Computed values

[revTPSS] AgIr in Pm-3m: average DOS within approximately ±0.2 eV of the Fermi level = 1.773 states/eV per atom, average electron speed at the Fermi level = 3.306 10⁵ m/s
[DFT (PBEsol)] TaAg in P4/nmm, on the lattice of TaPd: average DOS within approximately ±0.2 eV of the Fermi level = 0.836 states/eV per atom, average electron speed at the Fermi level = 3.936 10⁵ m/s
[hybrid DFT (HSE06)] Cu3Rh2 in R-3m: average DOS within approximately ±0.2 eV of the Fermi level = 0.590 states/eV per atom, polycrystalline shear modulus in the Voigt-Reuss-Hill approximation = 81.98 GPa, polycrystalline Young's modulus (Hill) = 213.4 GPa, C11 = 339.6 GPa, C12 = 116.6 GPa, C13 = 105.2 GPa
[DFT (r2SCAN)] In2AlP3 in C2/m, +0.75% biaxial strain in the (001) plane: average DOS within approximately ±0.2 eV of the Fermi level = 0.303 states/eV per atom, strain energy per atom = 0.807 meV/atom, mean in-plane normal stress in the tension-positive convention = 0.836 GPa
[HISS] CoGdPb5 in P4/mmm: average DOS within approximately ±0.2 eV of the Fermi level = 0.405 states/eV per atom, electron spin polarization in an energy window around EF = -0.45 %, largest atomic spin magnetic moment = 7.199 Bohr magnetons
[r2SCAN+rVV10] WPtNi2Al4 in R3m, +2.25% uniaxial strain along [11-20], other dimensions held: average DOS within approximately ±0.2 eV of the Fermi level = 0.532 states/eV per atom, strain energy per atom = 6.060 meV/atom, σ (uniaxial, tension positive) = 6.330 GPa
[DFT (PBEsol)] Ag2AlCa2Sn3 in Cm, P = 0.5 GPa: average DOS within approximately ±0.2 eV of the Fermi level = 0.393 states/eV per atom, polycrystalline shear modulus in the Voigt-Reuss-Hill approximation = 22.10 GPa, polycrystalline Young's modulus (Hill) = 59.13 GPa, Poisson's ratio from the Hill-averaged bulk and shear moduli = 0.338, isotropic aggregate VP = 3.829 km s⁻¹, polycrystalline shear wave velocity = 1.894 km s⁻¹
[rev-vdW-DF2] Se4Te2V2W in P3m1, ferromagnetic: average DOS within approximately ±0.2 eV of the Fermi level = 0.463 states/eV per atom, electron spin polarization in an energy window around EF = -36.80 %, largest atomic spin magnetic moment = 0.898 Bohr magnetons
[DFT (PBEsol)] Al2Co3Cu in P3m1, P = 3 GPa: average DOS within approximately ±0.2 eV of the Fermi level = 0.959 states/eV per atom, electron spin polarization in an energy window around EF = -48.32 %, largest atomic spin magnetic moment = 1.336 Bohr magnetons
[SG4] PbTe3 in P4/nmm: average DOS within approximately ±0.2 eV of the Fermi level = 0.500 states/eV per atom
[DFT (r2SCAN)] Al3MoRu2 in P4/mmm: average DOS within approximately ±0.2 eV of the Fermi level = 0.500 states/eV per atom, polycrystalline shear modulus in the Voigt-Reuss-Hill approximation = 107.2 GPa, polycrystalline Young's modulus (Hill) = 273.7 GPa, C11 = 347.0 GPa, C12 = 138.7 GPa, C13 = 144.6 GPa
[DFT-LDA] HfNiRuZr in P4mm: average DOS within approximately ±0.2 eV of the Fermi level = 0.765 states/eV per atom, average electron speed at the Fermi level = 3.729 10⁵ m/s
[DFT (PBEsol)] As2Pd5Sn in Immm, at the lattice parameters of Ni5SnAs2: average DOS within approximately ±0.2 eV of the Fermi level = 0.382 states/eV per atom
[optB88-vdW] Ta4W5 in P-3m1: average DOS within approximately ±0.2 eV of the Fermi level = 0.634 states/eV per atom
[DFT (r2SCAN)] Cu3AsSe4 in P-43m: average DOS within approximately ±0.2 eV of the Fermi level = 0.371 states/eV per atom
[r2SCAN+SOC] SbSc2Se in R-3m, under biaxial strain of -3.6% in the (11-20) plane: average DOS within approximately ±0.2 eV of the Fermi level = 0.462 states/eV per atom, average electron speed at the Fermi level = 5.109 10⁵ m/s